Computed values

## (21-30) TcRe2O6 surface in #162
r²SCAN results
specific surface energy: 2.01 J m⁻²

## (121) NiCoMg surface in #74
r²SCAN results
specific surface energy: 1.83 J m⁻²

## (103) FeCuSe2 surface in #122
r²SCAN results
specific surface energy: 0.56 J m⁻²

## (310) In3MnTi4 surface in #123
r²SCAN results
specific surface energy: 1.58 J m⁻²